Calculated properties

α-In2Se3-type Ga2S3 monolayer, at +4% biaxial strain, uniform polarization reversal at fixed lattice, starting with the fourfold metal below and sixfold above, s is the path length over all atoms by r2SCAN+rVV10 (remark: not checked against measurements) → height of the middle anion above the metals' mean at s = 2.22 Å 0.00 Å